Simulation summary

Compound; Space group; Functional; Remark; Energy of mixing ΔE_mix (reference states: AgHg2GaSe4 and AgHg2GaS4, both in space group I-42m) [meV per atom]
AgHg2GaSe2S2; Fmm2, No. 42; DFT-LDA; doubtful: it includes the strain energy of another functional's geometry; 5.241